First-principles data

(0001)-oriented cobalt with a clean surface, etch step CH3F(g) → CH3 (on 3 Co) + F (on 3 Co) (CH3F breaking its C-F bond), lateral cell area of 0.84 nm² | r2SCAN+rVV10 | QTAIM charge of the reacting Co atom in the transition state 0.13 e | QTAIM charge of the reacting C atom in the transition state 0.11 e | QTAIM charge of the reacting F atom in the transition state -0.67 e